According to DFT (r2SCAN), an O vacancy in amorphous In-Ga-Zn oxide (In:Ga:Zn = 3:1:1) (168-atom sample no. 8, Fermi level at the conduction band minimum, against ½O2) (remark: a learned potential made the glass; not checked against measurements) has a formation energy at the most stable site (charge +2) of 1.15 eV and a formation energy at the most stable site (charge 0) of 2.74 eV. At the transition-state theory on optB88-vdW//r2SCAN+rVV10 level, tricarbonyl(1,3-cyclohexadiene)ruthenium adsorbed on a full inhibitor layer of (dimethylamino)trimethylsilane (bound by SiMe3(NMe2) + H* → SiC3H9* + C2H7N; 0.7 per nm²) on methylated a-SiO2 representing SiOCH, with surface densities of 2.8 nm⁻² for Si-CH3 and 1.4 nm⁻² for OH (1.45 nm² surface unit cell, gas-phase pressure of 10 Pa) (remark: not checked against measurements; one patch of a glass that a learned potential made; the slab may have a lower form; with estimated vibrations) shows a log10 of the equilibrium fractional coverage by the intact molecule, ignoring reactions (250 °C) of -6.9. According to ωB97M-V//ωB97X-D3(BJ), the gas-phase electron–GaBr2I collision process yielding the GaBr2⁺ fragment ion, a neutral I atom and 2 free electrons (remark: not checked against measurements) has a thermochemical threshold energy at 0 K of 10.57 eV. At the r2SCAN+rVV10 level, MoCl5 adsorbed on a full inhibitor layer of bis(dimethylamino)dimethylsilane (bound by SiMe2(NMe2)2 → SiC6H17N2* + ½ H2; 1.9 per nm²) on clean (0001) facet of Ru (in-plane cell area 1.57 nm²) (remark: the adsorbed precursor is ionized, so this holds only at about one per cell) shows a shortest distance from the molecule's Cl to an inhibitor's H of 2.51 Å, a height of the precursor's Mo above the undisturbed layer's top heavy atom of 1.0 Å and a net Bader charge of the adsorbed molecule of -0.89 e.